1. H₃NdO₃ (P6₃/m, #176): DFT (r2SCAN) r2SCAN electronic dielectric constant 3.16